DFT results

Within GW (G₀W₀@HSE06), MgZn₅S₄Se₂ (P3m1) (at 1 GPa) is found to have a calculated minimum direct band gap of 3.325 eV.